formula & case & theory & remark & result \\
\hline
TS of the protolysis ZrF4(g) + CH3OH(g) → Zr(CH3O)F3(g) + HF(g) & singlet path & ωB97X-D3(BJ) & - & magnitude of the imaginary frequency 203 cm-1; total Hirshfeld charge on the first reactant's atoms -0.06 e \\
the transition state of the gas-phase reaction Al(CH3CH(CH3)O)(CH3)2 + cyclo[CH2SiH2CH2SiH2] → Al(CH2SiH2CH2SiH2CH3)(CH3CH(CH3)O)(CH3) & singlet path; second reactant: a molecular model of a carbosilane ring of two Si; surface modeled: a low-k organosilicate & ωB97X-D3(BJ) & another of the model's groups binds in the highest saddle, which may lie too low & magnitude of the imaginary frequency 307 cm-1; Al-H distance (additional bond between the two reactants) 2.15 Å; Al-H Mayer bond order (additional bond between the two reactants) 0.12; Al-Si distance (additional bond between the two reactants) 2.56 Å; Al-Si Mayer bond order (additional bond between the two reactants) 0.28; total Hirshfeld charge on the first reactant's atoms 0.00 e \\
transition state of the gas-phase ligand exchange Pt(acac)2 + Si2H6 → PtH(acac) + CH3C(O)CHC(CH3)OSiH2SiH3 & singlet path, step 1 of 2; acac: acetylacetonate & ωB97X-D3(BJ) & - & magnitude of the imaginary frequency 258 cm-1; Pt-Si distance (additional bond between the two reactants) 2.68 Å; Pt-Si Mayer bond order (additional bond between the two reactants) 0.25; total Hirshfeld charge on the first reactant's atoms 0.10 e \\
the transition state of the gas-phase abstraction MoO2Br2 + SiCl3 → MoO2Br + SiBrCl3 & doublet path & ωB97X-D3(BJ) & - & magnitude of the imaginary frequency 45 cm-1; Mo-Si distance (additional bond between the two reactants) 2.77 Å; Mo-Si Mayer bond order (additional bond between the two reactants) 0.45; total Hirshfeld charge on the first reactant's atoms -0.09 e; net spin population on the first reactant's atoms 0.70 \\